Calculated properties

Compound & Case & Theory & Remark & Peak electron-impact TICS [Å²] \\
\hline
gaseous ZnEt2(PMe3) & name: diethyl(trimethylphosphine)zinc & binary-encounter-Bethe (BEB) theory on G0W0 levels//ωB97X-D3(BJ) & this method missed its lab check & 28.6 \\